Simulation summary

| Compound | Space group | System | Theory | Remark | Highest phonon wavenumber at q = 0 (without LO–TO splitting) [cm-1] |
|---|---|---|---|---|---|
| CdSbP | C2 | +0.5% uniaxial strain along [100] | DFT (PBEsol) | without LO-TO splitting | 417 |
| lithium gallium diselenide | P-4m2, no. 115 | - | BEEF-vdW | without LO-TO splitting | 273 |